Simulation summary

compound; space group; theory; remark; result
KBa2IO6; R-3; r2SCAN meta-GGA; -; "effective mass of electrons in the (001) plane 0.67 m0; electron effective mass me* along the c direction 0.64 m0"
Sc5HfAu6; Immm; r2SCAN meta-GGA; -; "Bader partial charge averaged over Sc sites 1.65 e; Bader partial charge averaged over Hf sites 1.80 e; Bader partial charge averaged over Au sites -1.68 e"
CaNi2O4; C2/c; r²SCAN+U; -; "energy above the ground-state hull 83 meV/atom; ρ 4.74 g/cm3"
Y6As5P; C2/m; r2SCAN meta-GGA; -; "Bader partial charge averaged over Y sites 1.84 e; Bader partial charge averaged over As sites -1.82 e; Bader partial charge averaged over P sites -1.90 e"
CsPbPSe4; Pnma; r²SCAN+rVV10; elastically unstable; "elastic tensor component C11 34.4 GPa; elastic tensor component C12 10.1 GPa; elastic tensor component C13 15.2 GPa; elastic tensor component C22 47.4 GPa; elastic tensor component C23 9.9 GPa; elastic tensor component C33 23.3 GPa"
MnIn12; Im-3; r2SCAN meta-GGA; -; "d ln μ/d ln V of the magnetic moment μ 0.35; incompressibility K 42.8 GPa"
MnNiAs6; C2/m; r2SCAN meta-GGA; -; "main component Vzz of the EFG tensor at Mn 1.13 ×10²¹ V/m²; asymmetry parameter of the electric field gradient at Mn 0.39; absolute value of eQV_zz/h at the manganese nucleus 9.01 MHz; max. NQR freq. (Mn) 2.63 MHz; main component Vzz of the EFG tensor at Ni -1.65 ×10²¹ V/m²; asymmetry parameter of the electric field gradient at Ni 0.25"
Lu3Mg2MnS8; R-3m; r2SCAN meta-GGA; -; local magnetic moment on Mn 3.92 Bohr magnetons